First-principles data

At the r2SCAN+rVV10 level, orthorhombic Y$_{3}$InO (No. 40) shows a L* (CIELAB colour) of 76, a CIELAB a* of -1, a b* value of 7 and a C* of 7.
According to r2SCAN, orthorhombic Nb$_{2}$IrB$_{2}$ (No. 71) has an elastic modulus c$_{11}$ of 459 GPa, an elastic modulus c$_{12}$ of 222 GPa, an elastic modulus c$_{13}$ of 204 GPa, an elastic modulus c$_{22}$ of 537 GPa, an elastic modulus c$_{23}$ of 152 GPa and an elastic modulus c$_{33}$ of 495 GPa.